Simulation summary

At the GGA-PBE level, the (11-20) surface plane of hexagonal AlAg [P-6m2] (7.3 Å film) shows a workfunction of 4.16 eV.
According to rev-vdW-DF2, hexagonal AlB<sub>5</sub>N<sub>6</sub> [P-62m] has a volume per atom of 9.5 Å³ per atom.
According to rev-vdW-DF2, Sb substituting for Te (site 3 of 3) in NbWSTe3 [P3m1] (1 in 12) has a substitution energy of 0.64 eV.
At the r²SCAN level, an atomically thin sheet of ordered TiSe<sub>1.5</sub>S<sub>0.5</sub> (remark: doubtful: it includes the strain energy of another functional's geometry) shows a mixing energy relative to isostructural TiS<sub>2</sub> and TiSe<sub>2</sub> sheets of -1.684 meV per atom.
At the r²SCAN level, C at the N position (next to 5 Hf and 1 Zr) in tetragonal ordered Hf<sub>0.75</sub>Zr<sub>0.25</sub>N [I4/mmm] (6.25% C) shows a mean density of states in a window of roughly ±0.4 eV centred on E<sub>F</sub> of 0.285 states/eV per atom.
At the HSE level, the (010) surface plane of orthorhombic BiSeI [Pnma] (8.4 Å film) shows a calculated VBM–CBM gap of 2.64 eV. As measured, bulk BiSeI (SbSI type, Pnma) has a band gap of 1.32 eV.
According to GGA-PBE, tetragonal Sc<sub>4</sub>BaSi<sub>3</sub> [P4/mmm] has a lattice parameter a of 4.600 Å and a c-axis lattice parameter of 9.013 Å.
At the GGA-PBE level, trigonal WAlCN [P3m1] (remark: without LO-TO splitting) shows a highest optical phonon frequency at Γ of 745 1/cm.